Calculated properties

a-InZnO (In:Zn = 5:1), O atom (bonded to 2 In and 2 Zn; 3.01 Å from the defect) at an O vacancy holding two H (charge 0; as two H on metals; the missing O was bonded to 4 In and 1 Zn; nearest metals Zn at 1.7 Å, In at 2.4 Å, In at 2.6 Å, In at 2.7 Å and In at 2.7 Å) by DFT (r2SCAN) (remark: such values missed their lab check; a learned potential made the glass) → nuclear quadrupole coupling constant C_Q of ¹⁷O -1.94 MHz, EFG asymmetry parameter η 0.41
gas-phase reaction GeF4(py) → GeF4 + pyridine, py: pyridine by a collision-limit estimate on ωB97M-V//PBE0-D3(BJ) (remark: not checked against measurements) → upper-bound log10 k(p→∞) at 200 °C, with k in s⁻¹ 9.0, upper-bound log10 k(p→∞) at 300 °C, with k in s⁻¹ 10.5, upper-bound log10 k(p→∞) at 400 °C, with k in s⁻¹ 11.5
AuCa (Cmcm), relaxed using the r2SCAN functional, a the shortest axis and b the longest by hybrid DFT (HSE06) → average Fermi velocity 8.20 ×10⁵ m/s
Mo(PF3)4 on (110)-oriented tetragonal MoSi2 with a mixed Mo/Si terminating layer by RPBE//rev-vdW-DF2 (remark: the same calculation in rev-vdW-DF2 missed its lab check) → E_form using solid Mo and HF, PH3 and H2 gases as references -5.26 eV
α-quartz SiO2 (P3221), Te on O's site, in its lowest form at each charge by DD-r2SCAN (remark: not checked against measurements) → lowest eigenvalue of the elastic dipole tensor in charge state 0 (positive for lattice expansion) 6.3 eV, intermediate eigenvalue of the elastic dipole tensor in charge state 0 (positive for lattice expansion) 10.6 eV, elastic dipole tensor, max. principal value (q = 0, > 0 for expansion) 19.6 eV
hydroxylated wz-ZnO(0001) with a bridging OH density of 5.6 nm⁻², after 1.8 nm⁻² of the OH were replaced by Br, surface unit cell of 1.08 nm² by r2SCAN+rVV10 (remark: a rebuilt layer, which a real surface needn't reach; the polar slab has an unscreened field) → E_HOMO of the slab's top half (vs. vacuum level) -5.71 eV, lowest unoccupied state in the upper half of the slab, referenced to the vacuum level -4.05 eV
a-InZnO (In:Zn = 1:3), O atom (bonded to 1 In and 2 Zn; 1.83 Å from the defect) at interstitial H (charge +1; as a hydroxyl; nearest metals Zn at 2.3 Å, In at 2.7 Å, Zn at 2.7 Å, Zn at 2.8 Å and In at 2.8 Å) by DFT (r2SCAN) (remark: such values missed their lab check; a learned potential made the glass) → nuclear quadrupole coupling constant C_Q of ¹⁷O 3.72 MHz, EFG asymmetry parameter η 0.89
polar orthorhombic (Pca21) HfO2 with Ca on 3.12% of the cation sites and Nb on 6.25% of the cation sites, zero external stress, random alloy modelled by one Hf29Nb2CaO64 SQS by DFT (LDA) (remark: not checked against measurements) → lattice constant a 5.184 angstrom, b lattice parameter 4.976 angstrom, lattice constant c 4.999 angstrom